First-principles data

Q: What does r²SCAN+rVV10 with HSE06 band edges give for Pnma Cr3C2(001) on I4mm BaSrTi2O6(110) [perovskite (100)] (remark: this method failed a lab check: a barrier's change between two metals on one substrate)?
A: The Schottky barrier to the conduction band is 0.290 eV and the Schottky barrier to the valence band is 3.02 eV.

Q: What does r²SCAN with HSE06 band edges give for Ca5Ge3 on Si(110)?
A: The Schottky barrier to the conduction band is 0.606 eV and the Schottky barrier to the valence band is 0.513 eV.